First-principles data

| Compound | Theory | Remark | Migration barrier of the Ir vacancy [eV] | Migration barrier of the Ir self-interstitial [eV] |
|---|---|---|---|---|
| Ir bulk self-diffusion | DFT (r2SCAN) | this method missed its lab check | 2.66 | 0.09 |